* In$_3$PdPt$_2$Ti$_3$ [P$\bar{6}$, #174]: MACE-MPA-0 (machine-learned potential) volume per atom 18.0 A^3/atom
* B$_2$Fe$_4$Nb, thin (100)-oriented layer, approximately 8 Å thick, indexed in the ordered unit cell, with Os on the outermost Fe sites: SCAN+rVV10 workfunction 5.22 eV